First-principles data

We ran DFT-PBEsol on Na<sub>2</sub>SrSe<sub>2</sub> (P-3m1) and found that its total magnetic moment per atom is 0.00 Bohr magnetons per atom.